Computed values

Calculations on interstitial molecular O2 in low-density amorphous InGaZnO4 (ρ = 4.75 g/cm³) (next to a void, where at charge 0 it settles as molecular O2 in the triplet state, both O atoms lacking bonds to metal cations) with HSE06 (relaxed in HSE06) (remark: a learned potential made the glass; not checked against measurements, and a related check on crystals missed; one site in one model) yield a charge-state transition level (2-/-) under the CBM of 0.18 eV. With hybrid DFT (HSE06), we obtain for O-vacancy defect in a-In-Ga-Zn-O of metal composition In:Ga:Zn = 1:3:6 (atomic) (model 3 (154 atoms/cell)) (remark: a learned potential made the glass; not checked against measurements; the RPA puts such levels lower in energy) a +2/0 transition level depth below the conduction band edge, from the global-minimum site of each charge state of 0.14 eV. With HSE06 (relaxed in HSE06), we obtain for an O2 molecule at an interstitial site in amorphous InGaZnO with an In:Ga:Zn ratio of 1:3:2 (at a site beside a void where it rests at charge 0 as a triplet O2 molecule, with O bonded to In at 2.39 Å, and O bonded to Zn at 2.41 Å) (remark: a learned potential made the glass; not checked against measurements, and a related check on crystals missed; one site in one model) a charge-state transition level (2-/0) under the CBM of 1.08 eV, a charge-state transition level (-/0) under the CBM of 1.25 eV and a charge-state transition level (2-/-) under the CBM of 0.90 eV. With HSE06 (relaxed in HSE06), we obtain for the nitrogen-on-oxygen substitutional defect in amorphous indium-gallium-zinc oxide (In:Ga:Zn molar ratio of 1:2:1) (on O site, pre-defect bond distances to Ga/Zn/In = 1.84/1.92/2.10 Å) (remark: a learned potential made the glass; not checked against measurements, and a related check on crystals missed; the RPA puts such levels lower in energy; one site in one model; includes a lasting rearrangement of the glass) a charge-state transition level (-/+) under the CBM of 1.12 eV. Calculations on F-doped amorphous Ga-Zn-O (one F_O, Ga:Zn = 1:1) (3-fold O site, pre-defect distances 1.80/1.83 Å to Ga and 1.95 Å to Zn) with DFT (r2SCAN) (remark: a learned potential made the glass; not checked against measurements; one site in one model; in a larger cell the conduction band may take its electrons) yield a charge-state transition level (-/+) under the CBM of -0.66 eV. With HISS, we obtain for a peroxo species hosting self-trapped holes (charge state +2) in amorphous In-Ga-Zn-O (cation composition 1:1:2) (in a few-Å radius around a VBM O site, initial first shell: 4 Zn at 1.93, 1.97, 1.98, 2.04 Å) (remark: a learned potential made the glass; not checked against measurements, and a related check on crystals missed; one site in one model) a charge-state transition level (0/2+) under the CBM of 2.23 eV and a charge-state transition level (0/2+) referenced to the VBM of 1.24 eV. Calculations on oxygen interstitial (O_i) in amorphous Ga2O3 (site-averaged value) with HSE06 (relaxed in HSE06) (remark: a learned potential made the glass; not checked against measurements, and a related check on crystals missed) yield a charge-state transition level (-/0) under the CBM of 1.27 eV, a charge-state transition level (2-/-) under the CBM of 2.07 eV, a charge-state transition level (2-/0) referenced to the VBM of 1.93 eV, a charge-state transition level (-/0) referenced to the VBM of 2.33 eV and a charge-state transition level (2-/-) referenced to the VBM of 1.52 eV. Calculations on Cl on N's site in free-standing monolayer h-BN with hybrid DFT (HSE06) (remark: the conduction band edge is a weakly bound state; a charge is only barely stable; such values missed their lab check) yield a charge-state transition level (+/2+) under the CBM of 5.86 eV and a charge-state transition level (0/+) under the CBM of 5.57 eV. Calculations on interstitial H in amorphous In-Ga-Zn oxide (In:Ga:Zn = 2:1:3) (mean over sites) with DFT (r2SCAN) (remark: a learned potential made the glass; not checked against measurements; the RPA puts such levels lower in energy) yield an E_CBM − ε(+1/-1) (hydride only for q = -1) of -1.14 eV. With HISS, we obtain for interstitial O in amorphous In-Ga-Zn oxide (In:Ga:Zn = 2:1:2) (at a site where it rests at charge 0 as a peroxide ion, with O bonded to Zn at 1.94 Å, Zn at 1.95 Å, and O bonded to Ga at 1.90 Å, Zn at 2.10 Å) (remark: a learned potential made the glass; not checked against measurements, and a related check on crystals missed; a single hole may be bound too weakly; one site in one model) a charge-state transition level (-/0) under the CBM of 0.43 eV, a charge-state transition level (2-/-) under the CBM of 1.82 eV, a charge-state transition level (-/0) referenced to the VBM of 2.74 eV and a charge-state transition level (2-/-) referenced to the VBM of 1.35 eV. With DFT (r2SCAN), we obtain for H at an interstitial site in amorphous In-Ga-Zn oxide (In:Ga:Zn = 5:1:6 at. ratio) (model 1 (162 atoms/cell)) (remark: a learned potential made the glass; not checked against measurements; the RPA puts such levels lower in energy; the trap may ionise in a larger cell) a +1/-1 transition level depth below the conduction band edge, from the global-minimum site of each charge state of -1.00 eV. Calculations on F on O's site in amorphous In-Ga oxide (In:Ga = 1:2) (at an O site originally bonded to Ga at 1.86 Å, Ga at 1.87 Å, Ga at 2.06 Å) with DD-PBE0 (remark: a learned potential made the glass; not checked against measurements; one site in one model; includes a lasting rearrangement of the glass) yield a charge-state transition level (-/+) under the CBM of -0.54 eV.